r²SCAN ΔSCF on r²SCAN+rVV10 geometries run on hydroxylated α-cristobalite SiO₂(101) (single silanols, 4.9 OH/nm²), O atom (in C6H18N3O3Zr; bonded to 2 O; accepting an H bond from O) of the adsorbed product of the step O-Zr(NMe2)3* + O3 → O-Zr(NMe2)2(NMeCH2-OOOH)* (earlier: Zr(NMe2)4 binds at O-H and loses NMe2 as HNMe2), areal coverage of 0.61 per square nanometer (remark: not checked against measurements; the product may have lower forms; less sure, as electrons probably drifted into a level that the hole pulls down) finished: ΔEB(O 1s) vs. gaseous O₃ (O bonded to 2 O) = -6.80 eV, core-hole screening contribution to the O 1s shift relative to O bonded to 2 O in the gas-phase O₃ molecule = -2.52 eV
rev-vdW-DF2 run on the reaction cyclo[CH(SiCl2)CHCHCHCH]* → cyclo[CH(SiCl)CHCHCHCH]* + Cl* on Si-terminated HfSi(210) (axes b < c < a) (remark: not checked against measurements) finished: reaction energy with each species adsorbed separately = -0.41 eV
rev-vdW-DF2 run on solid Cr(C12H20N)2 (C12H20N has SMILES CC(C)(C)c1ccc(C(C)(C)C)[n-]1), P-421c phase, molecular solid, 4 formula units in each primitive cell (remark: this method missed its lab check on differences between like compounds; this functional's sublimation energies depend on the pseudopotentials) finished: magnitude of the static lattice energy (vibrations neglected) = 133.0 kJ mol⁻¹, ΔH_subl at 298 K (est., static energy less 2RT) = 128.1 kJ mol⁻¹, crystal dissociation energy into unrelaxed monomers = 135.7 kJ mol⁻¹, ΔE_intra (crystal conformation → relaxed gas-phase conformation) = -2.7 kJ mol⁻¹
PBEsol ΔSCF on r²SCAN geometries run on monoclinic zirconium dioxide, vacancy–Ti complex (VO–TiZr), charge +2, on the O site with 3 Zr at 2.05 to 2.16 Å, atom: O with 1 Ti at 1.91 Å and 3 Zr at 2.17 to 2.33 Å, 1.9 Å from the defect (remark: such values missed their lab check) finished: O 1s core-level shift relative to the same site in the perfect crystal = 0.62 eV, O 1s core-level binding energy shift relative to the average over O sites in the perfect crystal = 0.84 eV